Computed values

tricobalt nitride (Co3N) (space group No. 187) / r²SCAN / density of states within about 0.2 eV of the Fermi level 0.601 states/eV per atom / mean Fermi velocity 2.656 10⁵ m/s / spin polarisation near the Fermi level -66.47 % / largest spin moment on one atom 2.078 μB
Au-Sn compound Au3Sn (space group No. 59) / optB86b-vdW / density of states within about 0.2 eV of the Fermi level 0.247 states/eV per atom
palladium silicide Pd4Si (space group No. 65) / GGA-PBEsol / density of states within about 0.2 eV of the Fermi level 0.428 states/eV per atom / shear modulus (Hill average) 61.27 GPa / Young's modulus (Hill average) 165.8 GPa / Poisson's ratio (Hill average) 0.353 / longitudinal speed of sound in a polycrystal 5.156 km/s / transverse speed of sound in a polycrystal 2.458 km/s; vs observed: Pd4Si (amorphous): shear modulus = 34.3 GPa, Young's modulus = 87.9 GPa (298 K, pulse-echo), Poisson's ratio = 0.41
Y-Fe-Ga compound Y2Fe2Ga (space group No. 71) / HSE06 / density of states within about 0.2 eV of the Fermi level 0.385 states/eV per atom / spin polarisation near the Fermi level -14.28 % / largest spin moment on one atom 3.026 μB
Pt5Al3 (space group Cmmm) / v2-sregTM / density of states within about 0.2 eV of the Fermi level 0.306 states/eV per atom
manganese aluminum (MnAl) (space group No. 221) / M06-SX / density of states within about 0.2 eV of the Fermi level 0.203 states/eV per atom / spin polarisation near the Fermi level -45.22 % / largest spin moment on one atom 3.836 μB; vs observed: MnAl (τ, P4/mmm): ordered moment = 1.94 μB (for Mn)
AlAgZn (space group P-6m2), on the lattice of MgAgZn / GGA-PBEsol / density of states within about 0.2 eV of the Fermi level 0.334 states/eV per atom / mean Fermi velocity 9.299 10⁵ m/s
RuSi (space group P21/c) / MS1 / density of states within about 0.2 eV of the Fermi level 0.425 states/eV per atom
L12 Pt3V, under uniaxial strain of +3% in the [001] direction, other dimensions fixed / r²SCAN / density of states within about 0.2 eV of the Fermi level 0.942 states/eV per atom / mean Fermi velocity 2.873 10⁵ m/s / spin polarisation near the Fermi level 58.35 % / largest spin moment on one atom 1.773 μB / energy relative to the unstrained cell 14.39 meV/atom / uniaxial stress, positive in tension 9.999 GPa; vs observed: unstrained Pt3V (phase not stated): ordered moment = 1 μB (for V, 1.7 K, atomically ordered)
MnIrCoGe (space group F-43m) / r²SCAN / density of states within about 0.2 eV of the Fermi level 0.254 states/eV per atom / mean Fermi velocity 6.217 10⁵ m/s / spin polarisation near the Fermi level 82.28 % / largest spin moment on one atom 3.545 μB
Y-Ru-Au compound Y3Ru2Au (space group No. 123), under uniaxial strain of +3% in the [100] direction, other dimensions fixed / HSE06 / density of states within about 0.2 eV of the Fermi level 0.437 states/eV per atom
V-Fe compound VFe2 (space group No. 139) / LDA (remark: doubtful) / density of states within about 0.2 eV of the Fermi level 0.757 states/eV per atom / mean Fermi velocity 3.260 10⁵ m/s / spin polarisation near the Fermi level 9.04 % / largest spin moment on one atom 1.975 μB